Q: What does DFT (LDA) give for TiCoCl6 (R3, #146)?
A: The theoretical band gap is 0.00 eV.